Crystal; System; Functional; Remark; Ti 2p3/2 core-level binding energy relative to EF (calibrated against one experimental peak) [eV]
clean (100) surface of TiN; "surface Ti atom (bonded to 5 N, and to N of the adsorbate; level with the adsorbate-free surface's top heavy atom; one of 2 alike) beside intact adsorbed Hf(NMe2)4, at a coverage of 0.86/nm²"; PBEsol ΔSCF on r2SCAN+rVV10 geometries; "its lab check passed, but had no case like this; its calibration, in a metal, may not carry over"; 454.90